Q: What does PBEsol give for CoNi2 (space group I4/mmm) (+1% biaxial strain in the (001) plane, other dimensions held)?
A: The magnetic moment is 0.99 μB/atom.